Computed values

Cr replacing Mg (Cr(Mg)) in MgO in No. 225 (charge +1, spin 3/2, about Oh symmetry, nucleus: Mg with 6 O at 2.08 to 2.12 Å, 2.99 Å from the atom with the most spin, mean of 12 alike) was studied in r²SCAN on HSE06 geometries (remark: the isotropic part lacks core polarization), where its ²⁵Mg isotropic hyperfine coupling constant equals -0.38 MHz and its anisotropic ²⁵Mg hyperfine coupling constant b (A∥ = a + 2b) equals -0.17 MHz.